Simulation summary

With harmonic transition-state theory on RPBE//rev-vdW-DF2, we obtain for H abstraction from NH3* forming NH2* and H* on Ir(111) functionalized with 1.9 acac per nm² (1.61 nm² cell, acac: acetylacetonate) a base-10 logarithm of the forward reaction rate constant in s⁻¹ at 200 °C of 1.2, a base-10 logarithm of the forward reaction rate constant in s⁻¹ at 300 °C of 3.3, a base-10 logarithm of the forward reaction rate constant in s⁻¹ at 400 °C of 4.8 and a common logarithm of the rate constant of the back reaction in s⁻¹ per site, at 300 °C and unit coverages of 5.7. Calculations on the reaction CHNH* → CNH* + H* on Mo(321) with harmonic transition-state theory on optB88-vdW//rev-vdW-DF2 (remark: the same calculation in rev-vdW-DF2 missed its lab check on barriers) yield a base-10 logarithm of the forward reaction rate constant in s⁻¹ at 200 °C of 8.4, a base-10 logarithm of the forward reaction rate constant in s⁻¹ at 300 °C of 9.3, a base-10 logarithm of the forward reaction rate constant in s⁻¹ at 400 °C of 9.9 and a common logarithm of the rate constant of the back reaction in s⁻¹ per site, at 300 °C and unit coverages of 4.5. Calculations on the reaction Mo(CH3NCH2)* → Mo* + CH3NCH2* on Si-terminated hexagonal MoSi2(10-11) with harmonic transition-state theory on rev-vdW-DF2 (remark: this method missed its lab check on barriers; the surface itself rearranges) yield a base-10 logarithm of the forward reaction rate constant in s⁻¹ at 200 °C of 0.9, a base-10 logarithm of the forward reaction rate constant in s⁻¹ at 300 °C of 2.9, a base-10 logarithm of the forward reaction rate constant in s⁻¹ at 400 °C of 4.3 and a common logarithm of the rate constant of the back reaction in s⁻¹ per site, at 300 °C and unit coverages of 5.0. With harmonic transition-state theory on optB88-vdW//rev-vdW-DF2, we obtain for splitting of RuO(C2H5)F3* into co-products RuOF3* and C2H5* on the (0001) face of ruthenium (remark: the same calculation in rev-vdW-DF2 missed its lab check on barriers; further bonds break past the saddle) a base-10 logarithm of the forward reaction rate constant in s⁻¹ at 200 °C of 7.3, a base-10 logarithm of the forward reaction rate constant in s⁻¹ at 300 °C of 8.3, a base-10 logarithm of the forward reaction rate constant in s⁻¹ at 400 °C of 9.1 and a common logarithm of the rate constant of the back reaction in s⁻¹ per site, at 300 °C and unit coverages of 6.6. With harmonic transition-state theory on optB88-vdW//rev-vdW-DF2, we obtain for the surface reaction TiBr2* → TiBr* + Br* on the Al-terminated γ-TiAl(110) surface (remark: the same calculation in rev-vdW-DF2 missed its lab check on barriers) a base-10 logarithm of the forward reaction rate constant in s⁻¹ at 200 °C of 3.9, a base-10 logarithm of the forward reaction rate constant in s⁻¹ at 300 °C of 5.3, a base-10 logarithm of the forward reaction rate constant in s⁻¹ at 400 °C of 6.4 and a common logarithm of the rate constant of the back reaction in s⁻¹ per site, at 300 °C and unit coverages of 11.5. With harmonic transition-state theory on RPBE//rev-vdW-DF2, we obtain for the bond-breaking step that turns adsorbed CH2NH into adsorbed CH2N plus hydrogen adatom on Al/Ni-terminated NiAl(110) a base-10 logarithm of the forward reaction rate constant in s⁻¹ at 200 °C of 3.7, a base-10 logarithm of the forward reaction rate constant in s⁻¹ at 300 °C of 5.4, a base-10 logarithm of the forward reaction rate constant in s⁻¹ at 400 °C of 6.7, a common logarithm of the rate constant of the back reaction in s⁻¹ per site, at 300 °C and unit coverages of 1.8 and a log10 γ at 300 °C, γ = reaction probability per gas-surface collision of -9.8. With harmonic transition-state theory on rev-vdW-DF2, we obtain for dissociation of adsorbed SiFI3 into SiI3* and F* on Si-terminated C54 TiSi2(111) (remark: this method missed its lab check on barriers; the path may rise further; only an estimate, as no saddle converged; further bonds break past the saddle) a base-10 logarithm of the forward reaction rate constant in s⁻¹ at 200 °C of 9.3, a base-10 logarithm of the forward reaction rate constant in s⁻¹ at 300 °C of 9.8, a base-10 logarithm of the forward reaction rate constant in s⁻¹ at 400 °C of 10.2, a common logarithm of the rate constant of the back reaction in s⁻¹ per site, at 300 °C and unit coverages of 2.9 and a log10 γ at 300 °C, γ = reaction probability per gas-surface collision of -2.0. Calculations on the reaction step Ta(NH2)Cl(ad) → Ta(HCl)(NH)(ad) over ε-TaN(10-11) with nitrogen termination with harmonic transition-state theory on r2SCAN+rVV10//rev-vdW-DF2 (remark: the same calculation in rev-vdW-DF2 missed its lab check on barriers) yield a base-10 logarithm of the forward reaction rate constant in s⁻¹ at 200 °C of -18.8, a base-10 logarithm of the forward reaction rate constant in s⁻¹ at 300 °C of -13.1, a base-10 logarithm of the forward reaction rate constant in s⁻¹ at 400 °C of -9.1 and a log10 of the reverse rate constant in s⁻¹ at 300 °C of 7.4. With harmonic transition-state theory on r2SCAN+rVV10//rev-vdW-DF2, we obtain for the reaction Al(CH3CH(CH2)CH3)2(Cp)* → Al(CH3CH(CH2)CH3)2* + (Cp)* on Al-terminated Al3Ta(110) (remark: the same calculation in rev-vdW-DF2 missed its lab check on barriers; the barrier may be too low, as DFT didn't follow the whole path) a base-10 logarithm of the forward reaction rate constant in s⁻¹ at 200 °C of 11.4, a base-10 logarithm of the forward reaction rate constant in s⁻¹ at 300 °C of 11.7, a base-10 logarithm of the forward reaction rate constant in s⁻¹ at 400 °C of 11.8, a common logarithm of the rate constant of the back reaction in s⁻¹ per site, at 300 °C and unit coverages of 4.9 and a log10 γ at 300 °C, γ = reaction probability per gas-surface collision of 0.0. With harmonic transition-state theory on rev-vdW-DF2, we obtain for the reaction Rh(cod)(Cp)* → Rh(cyclo[CCHCHCHCH])(cod)* + H* on Rh(111) precovered with 5.7 NH per nm² (1.57 nm² cell, cod: 1,5-cyclooctadiene) (remark: this method missed its lab check on clean surfaces' barriers; may be too fast, as any rise to the separated fragments isn't counted) a base-10 logarithm of the forward reaction rate constant in s⁻¹ at 200 °C of 5.2, a base-10 logarithm of the forward reaction rate constant in s⁻¹ at 300 °C of 6.5 and a base-10 logarithm of the forward reaction rate constant in s⁻¹ at 400 °C of 7.5. Calculations on the reaction MoH2Cp2* → MoH2(cyclo[CCHCHCHCH])(Cp)* + H* on Si-terminated Mo3Si(110) with harmonic transition-state theory on rev-vdW-DF2 (remark: this method missed its lab check on barriers) yield a base-10 logarithm of the forward reaction rate constant in s⁻¹ at 200 °C of 12.1, a base-10 logarithm of the forward reaction rate constant in s⁻¹ at 300 °C of 12.3, a base-10 logarithm of the forward reaction rate constant in s⁻¹ at 400 °C of 12.5, a common logarithm of the rate constant of the back reaction in s⁻¹ per site, at 300 °C and unit coverages of 2.1 and a log10 γ at 300 °C, γ = reaction probability per gas-surface collision of 0.0. With harmonic transition-state theory on RPBE//rev-vdW-DF2, we obtain for loss of one N atom from adsorbed HCN to the surface, forming CH* and N*, on Si-terminated NbSi2(10-12) (remark: the barrier may be far too high, as the path may not begin at the reactant's lowest pose) a base-10 logarithm of the forward reaction rate constant in s⁻¹ at 200 °C of 3.8, a base-10 logarithm of the forward reaction rate constant in s⁻¹ at 300 °C of 5.5, a base-10 logarithm of the forward reaction rate constant in s⁻¹ at 400 °C of 6.7 and a log10 γ at 300 °C, γ = reaction probability per gas-surface collision of -0.6. Calculations on the reaction Ti(CH3CH(CH3)OH)(CH3CH(CH3)O)(NH)* → Ti(CH3CH(CH3)O)(NH)* + CH3CH(CH3)OH* on N/Ti-terminated TiN(100) with harmonic transition-state theory on rev-vdW-DF2 (remark: this method missed its lab check on barriers) yield a base-10 logarithm of the forward reaction rate constant in s⁻¹ at 200 °C of 9.5, a base-10 logarithm of the forward reaction rate constant in s⁻¹ at 300 °C of 10.0 and a base-10 logarithm of the forward reaction rate constant in s⁻¹ at 400 °C of 10.3. Calculations on the surface reaction CHCHCHC(C)C_ads → CHCHCH_ads + CCC_ads at the Ni/Si-terminated (111) surface of NiSi with harmonic transition-state theory on r2SCAN+rVV10//rev-vdW-DF2 (remark: the same calculation in rev-vdW-DF2 missed its lab check on barriers) yield a base-10 logarithm of the forward reaction rate constant in s⁻¹ at 200 °C of 4.8, a base-10 logarithm of the forward reaction rate constant in s⁻¹ at 300 °C of 6.3, a base-10 logarithm of the forward reaction rate constant in s⁻¹ at 400 °C of 7.3 and a common logarithm of the rate constant of the back reaction in s⁻¹ per site, at 300 °C and unit coverages of -0.8. Calculations on CNH2* → CNH* + H* on the Al-terminated θ-CuAl2(001) surface with harmonic transition-state theory on rev-vdW-DF2 (remark: this method missed its lab check on barriers) yield a base-10 logarithm of the forward reaction rate constant in s⁻¹ at 200 °C of 2.6, a base-10 logarithm of the forward reaction rate constant in s⁻¹ at 300 °C of 4.4, a base-10 logarithm of the forward reaction rate constant in s⁻¹ at 400 °C of 5.7 and a common logarithm of the rate constant of the back reaction in s⁻¹ per site, at 300 °C and unit coverages of 3.6. With harmonic transition-state theory on r2SCAN+rVV10//rev-vdW-DF2, we obtain for the reaction Co(CH2CCH2)(CO)2* → Co(CO)2* + CH2CCH2* on Co(0001) (remark: the same calculation in rev-vdW-DF2 missed its lab check on barriers; its magnetic state may differ from rev-vdW-DF2's) a base-10 logarithm of the forward reaction rate constant in s⁻¹ at 200 °C of 9.4, a base-10 logarithm of the forward reaction rate constant in s⁻¹ at 300 °C of 10.1 and a base-10 logarithm of the forward reaction rate constant in s⁻¹ at 400 °C of 10.5.